Calculated properties

The reaction NH3(g) + Cl* → NH2* + HCl(g) (exchange with a surface group; the molecule's H atom bonds to the surface group's Cl atom, and the rest of the molecule stays on the surface) at a surface Al atom on otherwise clean AlN(10-10) (H adsorbed on a neighboring N atom, simulation cell of 1.23 nm²) was studied in r²SCAN+rVV10 (remark: its k-points omit Γ, so the gap may be too wide), where its position of the reacted slab's lowest empty electronic state relative to E_vac after release of any product gas equals -2.45 eV.
Within PBE0-D3(BJ)/SMD//B3LYP-D4 with no outer waters and a literature proton hydration energy, the loss of H⁺ from [Cr(C2O4)(H2O)4]⁺ to give [Cr(C2O4)(OH)(H2O)3] in water (ligand, in any protonation state: oxalate) (remark: the same calculation in ωB97M-V/SMD missed its lab check; the method's mean absolute error on like measurements is 4.1 log units) is found to have a negative base-10 logarithm of the acid dissociation constant at 25 °C of 1.8.
P on Si's site with added H near the interface of HfO2/SiO2 on Si0.75Ge0.25(001) strained to Si (7.3 Å into the Si0.75Ge0.25 from interface 1, the upper (001) face of Si0.75Ge0.25 against SiO2) was studied in TASK (remark: one site in one model; one charge is only metastable; the passivant doesn't stay bonded at the defect; its depth differs with its charge; the same calculation in HSE06 missed its lab check), where its (+2/0) charge transition level above the VBM of Si0.75Ge0.25 equals -0.08 eV and its (+1/0) charge transition level above the VBM of Si0.75Ge0.25 equals -0.19 eV.
Within rev-vdW-DF2, the band of the skeletal bend at C bonded to two C and N (mixed with the skeletal bend at CH bonded to two C and Ru; the 3rd highest in wavenumber of 3 such; one mode per cell) at the reacting site after the step aniline → NHPh* + H* (aniline dissociates at a bond to H) on clean (0001) surface of ruthenium (1.0 nm² per periodic cell) (remark: not checked against measurements; the product may have lower forms) is found to have an IR band intensity per simulation cell (electric field along the surface normal) of 0.3 km/mol.
Within HISS, the arsenic vacancy (V_As) close to the interface of gallium-terminated GaAs(001) with HfO2 (at 4.7 Å into GaAs off interface 1, the cation-terminated GaAs (001) upper face bordering HfO2, with bonds to 4 Ga) (remark: one site in one model; not converged with the cell's size; the same calculation in HSE06 missed its lab check) is found to have a (+1/-1) charge transition level above the VBM of GaAs of 0.95 eV.
Within rev-vdW-DF2//r²SCAN+rVV10, the etch step (*Si)2SiBr2 + HCl(g) → (*Si)SiBr2Cl + *SiH (HCl breaking the Si-Si back bond; once the site has reacted with 1 Br2) on Si(100)-(2×1), with one Br on each dimer atom (1.18 nm² cell) (remark: not checked against measurements; includes the strain of a crowded layer; one ligand starts as a bridge to another atom) is found to have a ΔE_ads prior to reaction (< 0 when bound) of -0.22 eV, an energy of reaction (infinitely separated reactants to product) of 0.20 eV and a product energy relative to the separated reactants at the best site found of -0.55 eV.
A Si atom (bonded to 2 O at 1.60 to 1.62 Å and 2 N at 1.67 to 1.80 Å; bonded to the added O; 0.8 Å into the amorphous Si3N4 from the interface) at a Si dangling bond (backed by two N and one O) with added O (charge -1; 0.1 Å into the amorphous Si3N4 from the interface) in a stack of SiO2/Si3N4 was studied in HSE06 ΔSCF (remark: atoms' shifts narrowly missed their lab check; one small model of the interface; a lower structure may be missing; the frozen core made Si's shifts 12% too large in test molecules), where its Si 2p binding energy shift with respect to the same atom without the defect equals 0.17 eV.
Within rev-vdW-DF2, the reaction Ru(tmm)(CO)3* → Ru(tmm)(CO)2* + CO* on Al-terminated RuAl(100) precovered with 5.0 C2H5 per nm² (1.61 nm² cell, tmm: trimethylenemethane) (remark: DFT didn't follow the whole path) is found to have a ruthenium-carbon distance in the activated complex (bond being broken) of 1.98 angstrom, an imaginary frequency of the transition state (magnitude, rigid slab) of 75 cm-1, a Bader charge on the adsorbate in the transition state (net) of -2.31 e and a change in forward activation energy on including zero-point energy of -0.05 eV.
Within B3LYP-D4/C-PCM, the first transition state in the aqueous cleavage of the Si-Si bond of Si(OH)2-Si on an edge of a ten-atom cage cut from silicon and capped with H, as on a (100) face (a cluster model of silicon) by water (helped by H3PO4) (3 further explicit waters, etchant at 1 mol/L, associative path; at this point: Si-O forms) is found to have a d(Si–Si) for the bond to the leaving group of 2.416 angstrom, an unsigned wavenumber of the imaginary mode of 96 cm-1, a Si-O distance (forming bond) of 2.245 angstrom and an attack angle relative to the bond to the leaving group of 176 °.
Within ωB97X-D3(BJ), gaseous SiFI3 is found to have a μ_tot of 0.91 D.
Within HISS, a Ga vacancy near the interface of Si3N4 on the polar faces of Al0.25Ga0.75N (0.7 Å into the Al0.25Ga0.75N from interface 1, the metal face, (0001), of Al0.25Ga0.75N against Si3N4, site bonded to 4 N) (remark: one site in one model; a metastable level in HSE06; includes a wider rearrangement of the stack; not converged with the cell's size; the same calculation in HSE06 missed its lab check) is found to have a (+3/+2) charge transition level above the VBM of Al0.25Ga0.75N of 1.50 eV.
The etch step (*N)2(*NH)Si(OH) + H2O(g) → (*N)(*NH)Si(OH)2 + *NH (H2O breaking the Si-N back bond (to *N)) on amorphous Si3N4 surface terminated with 4.3 NH2 and 4.3 NH per nm² (Si site with initial bond lengths Si-O 1.64 Å and Si-N 1.71, 1.79, 1.86 Å, breaking the 1.86 Å bond, 1.16 nm² cell) was studied in r²SCAN+rVV10 (remark: one patch of a glass that a learned potential made; one site of one small amorphous model; the surface is metastable, as it has a lower form; so low a frequency is only rough), where its transition-state imaginary frequency ν‡ (lower limit) equals 154 cm-1.
gaseous BaH2 (name: barium dihydride) was studied in G0W0@ωB97X-D3(BJ)//ωB97X-D3(BJ) (remark: not checked against measurements), where its binding energy of occupied level 2, counted from the highest, with levels of like energy grouped equals 7.6 eV.
Within r²SCAN, the N_O-W_Hf complex in ZrHfO4 (space group Pc) (+3 charge state, polar o-phase, Hf and Zr ordered on alternate (001) planes, O site with O–Hf = 2.04–2.13 Å (×2) and O–Zr = 2.17 Å (×1)) is found to have a Bader atomic charge at a single Zr site (distance to defect centre: 3.3 Å) of 2.67 e, a Bader atomic charge at a single O site (distance to defect centre: 3.5 Å) of -1.33 e, a Bader atomic charge at a single Hf site (distance to defect centre: 3.6 Å) of 2.66 e, a Bader atomic charge at a single Zr site (distance to defect centre: 3.6 Å) of 2.70 e, a Bader atomic charge at a single O site (distance to defect centre: 3.7 Å) of -1.32 e and a Bader atomic charge at a single O site (distance to defect centre: 3.8 Å) of -1.35 e.
The B_N-B_N complex in hexagonal BN (at the measured lattice, charge -1, spin 1/2, about Cs symmetry, nucleus: N with 3 B at 1.38 to 1.43 Å, 2.53 Å from the atom with the most spin) was studied in PBEsol on HSE06 geometries, where its a_iso(¹⁴N) equals -1.49 MHz, its ¹⁴N dipolar HFCC A_dip (A∥ = A_iso + 2A_dip) equals -0.29 MHz, its ¹⁴N nuclear quadrupole coupling constant equals 1.14 MHz and its spin density integrated over the atom's Voronoi cell equals -0.002 electrons.
Within PBE0-D3(BJ)//ωB97X-D3(BJ), gaseous Ni(CH2CHCH2)Br is found to have a singlet–triplet splitting E(T) − E(S) of 22.7 kJ/mol.